Computed values

| Crystal | Symmetry | System | Method | Remark | Result |
|---|---|---|---|---|---|
| ordered PbZr0.5Ti0.5O3 | R3m, No. 160 | gold substituting for lead (Au(Pb)), substitutional site 3a, coordination number 9 with O ligands, mean bond length at the site 2.77 Å | DD-RSH-CAM | this charge state isn't settled | distance from the Au atom to its nearest neighbour, O (charge -3) 3.04 Å; displacement of the Au atom from the lattice site (charge -3) 0.41 Å |
| tetragonal BaTiO3 | P4mm | Au on Ti's site | DFT-HSE06 | the perfect host is probably unstable at 0 K | distance from the Au atom to its nearest neighbour, O (charge +1) 1.96 Å; displacement of the Au atom from the lattice site (charge +1) 0.20 Å; distance from the Au atom to its nearest neighbour, O (charge -1) 2.01 Å; displacement of the Au atom from the lattice site (charge -1) 0.13 Å; distance from the Au atom to its nearest neighbour, O (charge -2) 2.13 Å; displacement of the Au atom from the lattice site (charge -2) 0.11 Å |